DFT results

[PET-OMat-S (machine-learned potential)] Au7Ag3Sn2Bi3 (P3m1), at 6 GPa: cell volume per atom = 22.1 Å³ per atom
[DFT (PBEsol)] Al₂AsSb (P4/mmm, tetragonal): cell volume per atom = 20.8 Å³ per atom